DFT results

FeHI [P6<sub>3</sub>/mmc] by DFT-r2SCAN (remark: not the ground state) → density of electronic states g(E) within roughly 0.2 eV on either side of the Fermi level 1.173 states/eV per atom, spin polarisation near the Fermi level -75.21 %, largest on-site spin moment 3.154 μB